Q: What does HSE06@PBE give for GaAlN₂ (#156) (biaxially strained by +1.5% in the (101̄0) plane, cell otherwise fixed)?
A: The calculated band-gap energy is 3.62 eV.

Task: estimate the PBE result for AuAg₃Sn₄ (#12).
Answer: calculated density 8.633 g/cm^3, ⟨d_NN⟩ 2.848 Å, unit-cell parameter a 13.67 Å, unit-cell edge length b 4.405 Å, unit cell dimension c 7.678 Å and cell angle beta (conventional cell) 124.1 deg

Task: estimate the bond-order (force field) result for ZnCdTe₂ (#160).
Answer: relative energy vs. the P4̄m2 polymorph 11.37 meV/atom

Task: estimate the MACE-MPA-0 (machine-learned potential) result for Ga₄P₂AsSb (#8).
Answer: VRH shear modulus G 32.43 GPa, E_VRH 83.04 GPa, ν_VRH 0.280, Vickers hardness predicted by an empirical model 4.897 GPa, longitudinal wave velocity of the polycrystalline aggregate 4.744 km s⁻¹ and shear sound speed (polycrystalline) 2.621 km s⁻¹